Relaxed structures from a DFT study of the gas-phase protolysis Ru(CH3)Cp(CO)2 + HCl → Ru(CH3)Cl(CO)2 + CpH

They can include metastable forms and fragments. Learned potentials proposed many of the starting structures.

The products' complex (8 C, 1 Cl, 9 H, 2 O and 1 Ru atoms, singlet), relaxed in ωB97X-D3(BJ):
21
pbc="F F F"
Ru -0.18 -0.941 0.142
C -0.103 -1.73 -1.767
H 0.33 -0.955 -2.42
H -1.074 -2.037 -2.184
H 0.573 -2.595 -1.742
C 1.255 0.887 1.505
H 1.876 0.403 2.26
C 0.189 1.697 1.712
H -0.204 2.002 2.684
C -0.327 2.219 0.395
H 0.012 3.267 0.27
C 0.428 1.371 -0.605
H 0.339 1.478 -1.688
C 1.44 0.704 0.046
H 2.289 0.198 -0.413
C -1.815 -0.199 -0.321
O -2.844 0.193 -0.646
C -1.021 -2.513 0.703
O -1.523 -3.484 1.024
Cl 1.78 -2.198 0.754
H -1.421 2.236 0.291
